DFT results

Sc4C2SSe(11-20) surface [P-6m2], 5.2 Å thin film
functional: r²SCAN+SOC
remark: doubtful: it includes the strain energy of another functional's geometry
E_surf: 1.79 J m-2